r2SCAN predicts that zirconium monocarbide (Fm$\bar{3}$m, No. 225) (under [111] uniaxial tensile stress) (remark: past the first instability in r2SCAN) has a dilatation at 17.5% applied strain in tension of 11.9 %, a dilatation at 20% applied strain in tension of 13.7 %, a dilatation at 22.5% applied strain in tension of 15.4 %, a dilatation at 25% applied strain in tension of 17.1 %, a dilatation at 27.5% applied strain in tension of 18.8 % and a dilatation at 30% applied strain in tension of 20.5 %.

r2SCAN predicts that Mo3Al (Pm-3n) (Cr3Si-type structure, in tension along [100], other stresses relaxed) (remark: past the first instability in r2SCAN) has a dilatation at 20% applied strain in tension of 12.4 %, a dilatation at 22.5% applied strain in tension of 14.0 %, a dilatation at 25% applied strain in tension of 15.5 %, a dilatation at 27.5% applied strain in tension of 17.2 %, a dilatation at 30% applied strain in tension of 18.8 % and a dilatation at 32.5% applied strain in tension of 20.4 %.